Computed values

the reaction Ni(cyclo[C(CHCH3)CHCHCHCH])(EtCp)* → Ni(EtCp)* + cyclo[C(CHCH3)CHCHCHCH]* on Al-terminated Ni2Al3(10-11)
functional: harmonic transition-state theory on optB88-vdW//rev-vdW-DF2
remark: the same calculation in rev-vdW-DF2 missed its lab check on barriers
200 °C forward rate constant, log10(k/s⁻¹): 9.4
300 °C forward rate constant, log10(k/s⁻¹): 10.0
400 °C forward rate constant, log10(k/s⁻¹): 10.4
log10 of the reverse rate constant in s⁻¹ at 300 °C, per site at unit coverages: 3.2

the transition state of the gas-phase protolysis NiCl2 + HI → NiClI + HCl, triplet path
functional: ωB97X-D3(BJ)
forming H–Cl bond length: 1.64 Å
MBO(H···Cl) for the bond being formed: 0.37

O abstraction from N$_2$O* to give N$_2$* and O* on Ru(0001) bearing 1.3 PhEt per nm², 1.59 nm² cell, PhEt: ethylbenzene
functional: r2SCAN+rVV10//rev-vdW-DF2
remark: the same calculation in rev-vdW-DF2 missed its lab check on clean surfaces' barriers; the clean surface's value is doubtful; the clean surface's cell may differ in width
change in apparent activation energy relative to the clean surface, both measured from the gas phase: -0.04 eV

w-aluminum nitride, Ca on the Al site complexed with a N vacancy defect, net charge +2 e
functional: DFT (r2SCAN)
N Bader charge averaged over 3 atoms located 2.7 Å from the center of the defect: -2.30 e
Al Bader charge averaged over 2 atoms located 2.8 Å from the center of the defect: 2.31 e
q$_{Bader}$(N) for one atom 2.9 Å from the defect center: -2.40 e
q$_{Bader}$(Al) for one atom 2.9 Å from the defect center: 2.36 e
N Bader charge averaged over 4 atoms located 3.2 Å from the center of the defect: -2.40 e
Al Bader charge averaged over 2 atoms located 3.3 Å from the center of the defect: 2.40 e

the gas-phase protolysis Ti(CH3)Cl3 + (CH3)3CNH2 → Ti((CH3)3CNH)(CH3)Cl2 + HCl
functional: ωB97M-V//ωB97X-D3(BJ)
remark: this method missed its lab check on transition metals' reaction enthalpies
ΔH$_r$(T = 298 K): 53.1 kJ mol⁻¹
ΔG$_{rxn}$ (100 °C, 1 bar): 60.9 kJ mol⁻¹
ΔG$_{rxn}$ (200 °C, 1 bar): 63.6 kJ mol⁻¹
ΔG$_{rxn}$ (300 °C, 1 bar): 66.3 kJ mol⁻¹
ΔG$_{rxn}$ (400 °C, 1 bar): 69.0 kJ mol⁻¹

GeSe$_2$ (amorphous), one Xe atom, diffusion bottleneck in a single cell, its center 2.17 Å from the closest atom of the guest-free glass, closest contact d(Xe–Se) = 3.50 Å
functional: r2SCAN+rVV10
remark: not checked against measurements; a learned potential made the glass; the top is approximate, as no saddle converged
E$_{TS}$ − E$_{gas}$ for permeation (TS: highest point of the easiest path through the glass, gas: free-gas reference state): 0.94 eV
diffusion energy barrier ΔE$_{diff}$ (top of the easiest pathway through the glass, with the lowest-energy site as zero): 1.24 eV
ZPE correction to the permeation barrier: 0.01 eV

antipolar orthorhombic (Pbca) HfO2 with Ca on 3.12% of the cation sites and Mo on 3.12% of the cation sites, stress-free, one quasi-random Hf30CaMoO64 cell
functional: r2SCAN+rVV10
mean net Bader charge of Ca: 1.58 e
mean net Bader charge of Hf: 2.73 e
mean net Bader charge of Mo: 2.85 e
mean net Bader charge of O: -1.35 e

gaseous SiH2(C2H4), name: (ethylene)dihydridosilicon
functional: binary-encounter-Bethe (BEB) theory on Hartree-Fock orbitals with an ωB97M-V threshold
remark: this method missed its lab check
peak electron-impact TICS: 9.37 Å²